| Compound | Case | Theory | Remark | Result |
|---|---|---|---|---|
| bare Mo(110) surface | MoOCl4 adsorbed on a full inhibitor layer of butanethiol (bound by BuSH → C4H9S* + ½ H2; 5.9 per nm²), less one molecule per cell,, 10 Pa gas pressure, 1.54 nm² cell | transition-state theory on r2SCAN+rVV10 | not checked against measurements; the inhibitors move aside, over an unknown barrier; with estimated vibrations | log10 of the equilibrium fractional coverage by the intact molecule at 400 °C, ignoring reactions 0.0 |
| amorphous InGaZnO4 (cooled at 270 K/ps) | O atom (bonded to 1 In, 1 Ga and 2 Zn at 1.87 to 2.30 Å), defect-free, quenched sample 5 | r²SCAN | such values missed their lab check; a learned potential made the glass | ¹⁷O quadrupole coupling C_Q (eQV_zz/h) -2.26 MHz; EFG asymmetry parameter η 0.39 |